Computed values

| crystal | system | theory | remark | estimated residual outward kinetic energy of HfF₄ after escape, for a recoil energy of 12.53 eV [eV] | estimated residual outward kinetic energy of HfF₄ after escape, for a recoil energy of 15.24 eV [eV] |
|---|---|---|---|---|---|
| reconstructed bare monoclinic HfO₂(001) with O then replaced by 2 F at 5.7 per nm² | recoil ejection of HfF4 from the surface, kick along the outward normal to the group HfF4 as a whole with ligands that it shared with its neighbours, which has 3 Hf-O and 3 F-Hf bonds to the surface and whose Hf lies 1.69 Å below the highest atom, 1.06 nm² cell at 0 K | r²SCAN molecular dynamics | not checked against measurements | 2.09 | 5.33 |